Calculations on the reaction [C2H5S2]* + Ru(tmm)(CO)3 → [C2H5S2]Ru(tmm)(CO)2* + CO (Ru(tmm)(CO)3 = tricarbonyl(trimethylenemethane)ruthenium) at a full inhibitor layer of 1,2-ethanedithiol (bound by ethanedithiol → C2H5S2* + ½ H2; 3.4 per nm²), less one molecule per cell, on bare TiN(100) surface (slab cell with a surface area of 1.78 nm²) with rev-vdW-DF2//r2SCAN+rVV10 (remark: not checked against measurements; other bonds change too; the reference layer relaxed to a lower form) yield a reaction energy (from the separated reactants to the adsorbed products) of 0.06 eV and a reaction energy (from the separated reactants to the separated products) of 0.24 eV.
With RPBE//r2SCAN+rVV10, we obtain for the reaction MoOCl4 → MoCl4* + O* on bare NiAl(110) (0.92 nm² cell) (remark: not checked against measurements) a reaction energy (from the separated reactants to the adsorbed products) of -1.19 eV.
Calculations on the reaction TaCl5 → TaCl4* + Cl* at a full inhibitor layer of butanethiol (bound by BuSH → C4H9S* + ½ H2; 5.7 per nm²) on bare Ru(0001) (1.57 nm² cell) with optB88-vdW//r2SCAN+rVV10 (remark: not checked against measurements; the inhibitors move aside, over an unknown barrier) yield a reaction energy (from the separated reactants to the adsorbed products) of 1.16 eV.
Calculations on the reaction C8H18O3P* + H2O → OctPO3H2 + OH* at a full inhibitor layer of octylphosphonic acid (bound by OctPO3H2 → PC8H18O3* + ½ H2; 5.4 per nm²) on bare Cu(111) (1.48 nm² cell) with RPBE//r2SCAN+rVV10 (remark: r2SCAN+rVV10 missed its lab check on layers' densities and losses; other bonds change too) yield a reaction energy (from the separated reactants to the adsorbed products) of 1.21 eV, a reaction energy (from the separated reactants to the separated products) of -2.79 eV and a desorption energy of the gaseous product of -4.00 eV.
Calculations on the reaction O-H* + Ru(EtCp)2 → O-Ru(EtCp)* + EtCpH (Ru(EtCp)2 = bis(ethylcyclopentadienyl)ruthenium) at a full inhibitor layer of ethanol (bound by EtOH + OH* → C2H5O* + H2O; 3.4 per nm²) on amorphous MoO3 with 4.1 OH per nm² (a model of molybdenum's native oxide) (1.46 nm² cell) with r2SCAN+rVV10 (remark: not checked against measurements; one patch of a glass that a learned potential made) yield a reaction energy (from the separated reactants to the adsorbed products) of -0.66 eV and a reaction energy (from the separated reactants to the separated products) of 0.51 eV.
Calculations on the reaction [C2H5S2]* + Ru(tmm)(CO)3 → [C2H5S2]Ru(tmm)(CO)2* + CO (Ru(tmm)(CO)3 = tricarbonyl(trimethylenemethane)ruthenium) at a full inhibitor layer of 1,2-ethanedithiol (bound by ethanedithiol + NH2* → C2H5S2* + NH3; 3.4 per nm²), less one molecule per cell, on amorphous Si$_3$N$_4$ surface with 4.3 NH$_2$ nm⁻² and 4.3 NH nm⁻² (slab cell with a surface area of 1.16 nm²) with rev-vdW-DF2//r2SCAN+rVV10 (remark: not checked against measurements; its edge-sharing tetrahedra may be unusually reactive; one patch of a glass that a learned potential made; the reference layer relaxed to a lower form; the slab has a lower form) yield a reaction energy (from the separated reactants to the adsorbed products) of 0.38 eV and a reaction energy (from the separated reactants to the separated products) of 0.51 eV.
Calculations on the reaction [C4H9O3P]* + MoO2Cl2 → Cl* + [C4H9O3P]MoO2Cl* at a full inhibitor layer of butylphosphonic acid (bound by BuPO3H2 → PC4H10O3* + H*; 2.8 per nm²), less one molecule per cell, on wurtzite CoO(0001) with 5.7 bridging OH per nm² (a model of cobalt's native oxide) (1.40 nm² cell) with r2SCAN+rVV10 (remark: not checked against measurements; other bonds change too) yield a reaction energy (from the separated reactants to the adsorbed products) of -1.84 eV.
Calculations on the reaction O-H* + Ni(dmap)2 → O-Ni(dmap)* + Hdmap (Ni(dmap)2 = bis(1-dimethylamino-2-propoxo)nickel) at a full inhibitor layer of (dimethylamino)trimethylsilane (bound by SiMe3(NMe2) + H* → SiC3H9* + C2H7N; 0.7 per nm²) on methylated amorphous SiO$_2$ with 2.8 Si-CH$_3$/nm² and 1.4 OH/nm² (model of SiOCH) (slab cell with a surface area of 1.45 nm²) with ωB97M-V//r2SCAN+rVV10 (remark: not checked against measurements; one patch of a glass that a learned potential made; the slab may have a lower form) yield a reaction energy (from the separated reactants to the adsorbed products) of -0.44 eV and a reaction energy (from the separated reactants to the separated products) of 0.62 eV.
With r2SCAN+rVV10, we obtain for the reaction HfCl4 → HfCl3* + Cl* at a full inhibitor layer of butanoic acid (bound by nPrCOOH + OH* → C4H7O2* + H2O; 5.0 per nm²) on amorphous HfO$_2$ surface with an OH density of 6.7 nm⁻² (slab cell with a surface area of 1.19 nm²) (remark: not checked against measurements; in the adsorbed product the ligand only bridges to the surface; one patch of a glass that a learned potential made; other bonds change too; the inhibitors move aside, over an unknown barrier) a reaction energy (from the separated reactants to the adsorbed products) of -0.84 eV.
Calculations on the reaction Si-H* + Ru(tmm)(CO)3 → Si-Ru(CO)3(tmm·H)* (Ru(tmm)(CO)3 = tricarbonyl(trimethylenemethane)ruthenium) at a full inhibitor layer of butanethiol (bound by BuSH + NH2* → C4H9S* + NH3; 3.4 per nm²), less one molecule per cell, on Si(100)-(2×1), with one NH2 and one H on each dimer, and every NH2 on the same side of the row (1.18 nm² cell) with rev-vdW-DF2//r2SCAN+rVV10 (remark: not checked against measurements) yield a reaction energy (from the separated reactants to the adsorbed products) of -0.01 eV.
With rev-vdW-DF2//r2SCAN+rVV10, we obtain for the reaction O-H* + Ru(tmm)(CO)3 → O-Ru(CO)3(tmm·H)* (Ru(tmm)(CO)3 = tricarbonyl(trimethylenemethane)ruthenium) at a full inhibitor layer of acetylacetone (enol) (bound by Hacac + OH* → C5H7O2* + H2O; 2.5 per nm²), less one molecule per cell, on disordered RuO$_2$/Ru(0001) with 3.8 OH nm⁻², a stand-in for ruthenium's native oxide (slab cell with a surface area of 1.57 nm²) (remark: not checked against measurements; its electronic state is in doubt; one patch of a glass that a learned potential made) a reaction energy (from the separated reactants to the adsorbed products) of -0.42 eV.
With rev-vdW-DF2//r2SCAN+rVV10, we obtain for the reaction MoO2Cl2 → MoO2Cl* + Cl* at a full inhibitor layer of butanethiol (bound by BuSH → C4H9S* + ½ H2; 5.0 per nm²), less one molecule per cell, on Mo(110) surface covered by half a monolayer of oxygen on triply coordinated sites in a (2×1) pattern (slab cell with a surface area of 1.82 nm²) (remark: not checked against measurements; the reference layer relaxed to a lower form) a reaction energy (from the separated reactants to the adsorbed products) of 0.00 eV.
With r2SCAN+rVV10, we obtain for the reaction SiHCl3 → SiHCl2* + Cl* (with one of the surface's OH pulled off it and onto the Si, so that the unit has no bond to the surface) on amorphous Al$_2$O$_3$ surface with an OH density of 7.2 nm⁻² (slab cell with a surface area of 1.11 nm²) (remark: not checked against measurements; a product has no bond to the surface, and might desorb; one patch of a glass that a learned potential made; other bonds change too; the slab has a lower form) a reaction energy (from the separated reactants to the adsorbed products) of -1.16 eV.
Calculations on the reaction C3H7O* → C3H7* + O* at a full inhibitor layer of isopropanol (bound by iPrOH → C3H7O* + ½ H2; 4.0 per nm²) on clean W(110) surface (slab cell with a surface area of 1.48 nm²) with r2SCAN+rVV10 (remark: this method missed its lab check on layers' densities and losses; the products may lie far above their lowest places) yield a reaction energy (to the adsorbed products) of -0.84 eV.
Calculations on the reaction Mo(NtBu)2(NMe2)2 → C12H29MoN4* + H* (by C-H scission; Mo(NtBu)2(NMe2)2 = bis(tert-butylimido)bis(dimethylamido)molybdenum) on clean Co(0001) surface (slab cell with a surface area of 1.47 nm²) with rev-vdW-DF2//r2SCAN+rVV10 (remark: not checked against measurements) yield a reaction energy (from the separated reactants to the adsorbed products) of -2.27 eV.
Calculations on the reaction Ru(acac)3 → RuC15H21O6* (in which its C bonds to the surface's O; Ru(acac)3 = tris(acetylacetonato)ruthenium) on hydroxylated ZrO$_2$(-111) in the monoclinic phase, with 4.5 bridging OH/nm² (slab cell with a surface area of 1.33 nm²) with r2SCAN+rVV10 (remark: not checked against measurements) yield a reaction energy (from the separated reactants to the adsorbed products) of -1.49 eV.
With rev-vdW-DF2//r2SCAN+rVV10, we obtain for the reaction Ru(acac)2(CO)2 → Ru(acac)(CO)2* + acac* (Ru(acac)2(CO)2 = bis(acetylacetonato)dicarbonylruthenium) on amorphous TiO$_2$ surface with an OH density of 4.1 nm⁻² (slab cell with a surface area of 1.46 nm²) (remark: not checked against measurements; one patch of a glass that a learned potential made) a reaction energy (from the separated reactants to the adsorbed products, with the surface annealed) of -0.67 eV.
Calculations on the reaction Ru(tmm)(CO)3 → Ru(tmm)(CO)2* + CO (Ru(tmm)(CO)3 = tricarbonyl(trimethylenemethane)ruthenium) at a full inhibitor layer of 3-hexyne (bound by hexyne + H* → C6H11*; 2.7 per nm²), less one molecule per cell, on amorphous WO$_3$ with an OH density of 4.1 nm⁻², as a model of native W oxide (slab cell with a surface area of 1.46 nm²) with optB88-vdW//r2SCAN+rVV10 (remark: not checked against measurements; one patch of a glass that a learned potential made) yield a reaction energy (from the separated reactants to the adsorbed products) of 0.61 eV and a reaction energy (from the separated reactants to the separated products) of 0.64 eV.